First-principles data

Within DFT-PBE, zinc-blende gallium(III) antimonide is found to have a volume of 30.0 Å³/atom.

SbFeO3 [R3c] (under biaxial strain of +0.5% in the (0001) plane) was studied in DFT-PBEsol, where its largest spin moment on one atom equals 3.453 μB, its energy relative to the unstrained cell equals 0.425 meV/atom and its mean in-plane stress, positive in tension equals 1.200 GPa.

Al2Cu [I4/mmm] (under 9 GPa) was studied in EAM (force field), where its lowest optical phonon at the zone centre (negative if imaginary) equals 217.1 cm⁻¹.

La2YLuO6 [Pm] was studied in DFT-PBE, where its lattice constant a equals 5.960 Å, its lattice constant b equals 3.784 Å, its lattice constant c equals 6.652 Å, its density equals 7.060 g/cm³, its mean distance to the nearest neighbour equals 2.276 Å and its β of the conventional cell equals 90.73 °.